Computed values

crystal  space group  theory  remark  net spin moment [μB per atom]
BeB10C4  C2  DFT (r2SCAN)  -  0.00
Sr₂RuH₆  No. 225  DFT (r2SCAN)  -  0.00
GaReI6  P-1  r2SCAN+rVV10  -  0.00
LuMoO₃  No. 63  DFT (r2SCAN)  the magnetic order is undecided  0.00
HoCdMnScO6  P4/nmm  r2SCAN+U  4f moments left out  0.00
Y₇B₃  No. 166  DFT (r2SCAN)  -  0.21
AlGe₃N₅  No. 12  DFT (r2SCAN)  -  0.00
Ni₄Sb₃Te₂  No. 187  DFT (r2SCAN)  -  0.00
Cu3GeSi2O9  P21/m  r2SCAN+U  -  0.00
TiGe2O6  Pnnm  r2SCAN+U  -  0.00
Ge₃ReO₈  No. 31  hybrid DFT (HSE06)  -  0.00
SrSn₂As₂  No. 166  DFT (PBEsol)  -  0.00
CuZnGaS₃  No. 4  DFT (r2SCAN)  -  0.00
AuRuO₂  No. 12  DFT (r2SCAN)  -  0.00
BiPo₂O₅F  No. 156  DFT (r2SCAN)  -  0.00
NiPd₂F₆  No. 14  r2SCAN+U  -  0.00
NiSe₄  No. 12  r2SCAN+rVV10  the magnetic order is undecided  0.05
NaFeCr₄S₈  No. 216  hybrid DFT (HSE06)  -  0.50
W₅Si  No. 129  DFT (r2SCAN)  -  0.00
Pd₂HfO₅  No. 10  DFT (r2SCAN)  the magnetic order is undecided  0.02
double perovskite Nd₂CoMnO₆  -  hybrid DFT (HSE06)  4f moments left out  0.60
FeScSe₃  No. 156  r2SCAN+rVV10  -  0.00
BaTi3Ga5  Pmma  DFT (r2SCAN)  the magnetic order is undecided  0.00
Nb4Mn3Be6  R-3m  DFT (r2SCAN)  -  0.00
TbSb2  P4/nmm  r2SCAN+rVV10  4f moments left out  0.00
Y₉Fe₄Ni₂  No. 2  DFT (r2SCAN)  -  0.00
CoPt₂Te₄  No. 164  r2SCAN+rVV10  the magnetic order is undecided  0.24
CaAl₂₄O₃₆  No. 38  hybrid DFT (HSE06)  -  0.00
CaAg2F8  P4/mcc  DFT (r2SCAN)  -  0.00
V8O9  R-3c  r2SCAN+U  -  0.00
Mg2FeRuO6  R3  DFT (r2SCAN)  -  0.20
MgTi₂VN₄  No. 119  DFT (PBEsol)  -  0.00